Computed values

formula	method	remark	d_TS(Si-C), breaking bond [angstrom]	modulus of the imaginary harmonic frequency of the transition structure on a rigid slab [cm-1]	Q_ads^TS (Bader, net) [e]	zero-point energy correction to the forward activation energy [eV]
reaction [CH3][N]1[SiH]2[N]([CH3])[C]12[CH3]* → cyclo[C(CH3)N(CH3)SiHN(CH3)]* on Co(0001)	rev-vdW-DF2	it probably has a faster way to split; an earlier saddle may be higher; further bonds break past the saddle	2.55	164	-0.17	0.01